First-principles data

Crystal  System  Functional  Remark  Result
initially bare diamond(100), with symmetric dimers (2×1), after adsorbing 15.8 HF per nm²  removal of one surface atom as CF(g), 1.01 nm² supercell  RPBE//r²SCAN+rVV10  not checked against measurements; an upper bound; r2SCAN+rVV10's magnetism here may be an artefact  removal energy at the easiest site found, with any ligands taken from the surface 7.99 eV
amorphous Al2O3 on amorphous SiO2  O atom (bonded to 2 Al at 1.71 to 1.72 Å with an angle of 167°; 3.3 Å from the defect's centre; 4.7 Å into the amorphous Al2O3 from the interface) at an O vacancy with added 2 H (charge +4; 2.0 Å into the amorphous Al2O3 from the interface) in a stack  PBEsol ΔSCF on HSE06 geometries  atoms' shifts narrowly missed their lab check; one small model of the interface; includes a wider rearrangement of the stack; an unsure alignment; atoms move off their sites; the passivant doesn't stay bonded at the defect  O 1s binding energy shift relative to the average inside the defect-free amorphous Al₂O₃ 1.24 eV; initial-state (IS) core-level shift ΔE_IS of O 1s, with the mean binding energy inside the defect-free amorphous Al₂O₃ taken as zero 1.39 eV; final-state contribution to the O 1s core-level shift relative to the mean line inside defect-free amorphous Al₂O₃ -0.15 eV
Cl diffusion along the Σ27 (115)[1-10] symmetric tilt grain boundary in fcc Cu  -  PBEsol  the same calculation in r2SCAN missed its lab check  E_m of the substitutional Cl–Cu vacancy pair along [11̄0] 0.73 eV; E_m of the substitutional Cl–Cu vacancy pair along [552̄] 0.99 eV; barrier to chlorine migration by an interstitial or interstitialcy mechanism along [11̄0] 0.32 eV; barrier to chlorine migration by an interstitial or interstitialcy mechanism along [552̄] 1.35 eV
reaction [CH3][N]1[Si]2[N]([CH3])[C]12[CH3]* → cyclo[C(CH3)N(CH3)SiN(CH3)]* on Ni/Si-terminated NiSi(010) (axes b < a < c)  -  optB88-vdW//rev-vdW-DF2  not checked against measurements  surface reaction energy ΔE, each adsorbate in its own cell 0.08 eV
Ag_5 adsorbed on the (2×1) O/W(110) surface with 0.50 ML O in triply coordinated sites  lowest-energy isomer identified, without surface reaction  PBEsol  the same calculation in r2SCAN+rVV10 missed its lab check; a larger cell may hold a lower, longer shape  energy released per atom when isolated adatoms aggregate into the cluster (positive if exothermic) 0.01 eV; E_(N−1) + E_1 − E_N (adsorbed clusters and isolated adatom) -0.05 eV; E_form per atom (vs. bulk metal) 0.62 eV; E_b/n relative to isolated gas-phase atoms (positive = bound) 2.47 eV; energy to split into supported clusters of 3 and 2 atoms -0.67 eV
gaseous GeMeBr3  name: tribromo(methyl)germane  binary-encounter-Bethe (BEB) theory on G0W0 levels//ωB97X-D3(BJ)  not checked against measurements  total EI cross section (12 eV) 0.822 Å²; total EI cross section (15 eV) 3.79 Å²; total EI cross section (20 eV) 8.67 Å²; total EI cross section (30 eV) 14.7 Å²; total EI cross section (50 eV) 18.7 Å²; total EI cross section (70 eV) 18.9 Å²
fluorinated α-Al2O3(0001), with 15.3 bridging F per nm², after adsorbing 5.8 HF per nm²  1.37 nm² cell  r²SCAN+rVV10  a rebuilt layer, which a real surface needn't reach  Q_Bader (mean) of added F bound to 1 Al -0.84 e; average F–Al bond length of added F bonded to 1 Al 1.722 Å
substitutional O at the C site near the interface between SiO₂ and the polar faces of 4H-SiC  C-face (0001̄) 4H-SiC/a-SiO₂ interface 2, site 0.1 Å into the SiO₂, bonded to 4 Si  HISS  one site in one model; the same calculation in HSE06 missed its lab check  U_eff = E(q+1) + E(q−1) − 2E(q) at q = +1 0.17 eV
amorphous In-Ga-Zn oxide (In:Ga:Zn = 2:3:1)  O atom (bonded to 2 In, 1 Ga and 1 Zn; 3.36 Å from the defect) at interstitial H (charge -1; as a hydroxyl; nearest metals In at 2.6 Å, Ga at 2.6 Å, In at 2.7 Å, Ga at 2.8 Å and In at 2.8 Å)  LAK on r²SCAN geometries  such values missed their lab check; a learned potential made the glass; metals trap two of the electrons, and in HSE06 such forms are almost never as stable as charge +1; includes a lasting rearrangement of the glass  ¹⁷O quadrupolar coupling constant C_Q -4.70 MHz
one Cl atom replacing one O atom in amorphous In-Ga oxide (In:Ga atomic ratio 2:1)  O site originally coordinated by two Ga at 1.87 and 1.89 Å and two In at 2.41 and 2.47 Å  HISS  a learned potential made the glass; not checked against measurements; one site in one model; includes a lasting rearrangement of the glass  Fermi level, counted upwards from the conduction band minimum, at which the ion takes two electrons and parts into a neutral O vacancy and a distant ion (charge +1) 0.60 eV
reaction of SiBr₄ with CH₃C(O)OH to form SiBr₃OC(CH₃)(O) and HBr in the gas phase  -  transition-state theory with Eckart tunneling on ωB97M-V//ωB97X-D3(BJ)  this method missed its lab check on rates; part of the path wasn't followed, so the barrier may be higher  log10 rate constant (cm3 molecule-1 s-1, 100 °C, high-P limit) -23.0; log10 rate constant (cm3 molecule-1 s-1, 200 °C, high-P limit) -21.3; log10 rate constant (cm3 molecule-1 s-1, 300 °C, high-P limit) -20.2; log10 rate constant (cm3 molecule-1 s-1, 400 °C, high-P limit) -19.4
non-crystalline In-Ga oxide of metal composition In:Ga = 1:2  Ga atom (neighbours O at 1.80, 1.81, 1.83 and 1.93 Å; nearest metal Ga at 2.82 Å; 2.68 Å from the defect) at an O vacancy (charge +2; the missing O was bonded to 2 Ga; nearest metals Ga at 1.9 Å, Ga at 2.7 Å, Ga at 2.8 Å, In at 2.8 Å and Ga at 3.1 Å)  r²SCAN ΔSCF  not checked against measurements; a learned potential made the glass; without the cell's charged background, about 0.2 eV higher per unit of positive charge  Ga 2p XPS binding energy shift vs. the mean over Ga atoms in the defect-free film 0.05 eV